formula  system  functional  remark  initial-state Ga 1s binding-energy shift (relative to its element's mean in the defect-free film) [eV]  initial-state Ga 1s binding-energy shift (relative to the same atom without the defect) [eV]
InGaZnO4 (amorphous)  Ga atom (neighbours O at 1.89, 1.94, 1.97 and 2.00 Å; H at 1.59 Å; nearest metal Ga at 2.79 Å; 1.59 Å from the defect) at interstitial H (charge -1; as H on metal; nearest metals Ga at 1.6 Å, Zn at 1.8 Å, Ga at 2.9 Å, In at 3.0 Å and Ga at 3.2 Å)  r2SCAN  not checked against measurements; a learned potential made the glass; usually not the lowest form at this charge; without the cell's charged background, about 0.2 eV higher per unit of positive charge; with the core hole its sign may differ  0.07  -0.56